DFT results

With SevenNet-0 (machine-learned potential), we obtain for Nb2Cr2CN [P4mm] an elastic constant C44 of 62.63 GPa, a Poisson's ratio (Hill average) of 0.371, a longitudinal speed of sound in a polycrystal of 6.769 km/s, a transverse speed of sound in a polycrystal of 3.061 km/s and an elastic Debye temperature of 457.7 K.

With SevenNet-0 (machine-learned potential), we obtain for PbSnNi3S2 [#166] an elastic constant C44 of 24.57 GPa, a highest zone-centre vibration of the computed cell of 388.8 cm⁻¹, an energy of mixing from Ni3Pb2S2 and Ni3Sn2S2 in the R-3m structure of -2.881 meV/atom, a Poisson's ratio (Hill average) of 0.333, a longitudinal speed of sound in a polycrystal of 3.275 km/s and a transverse speed of sound in a polycrystal of 1.640 km/s.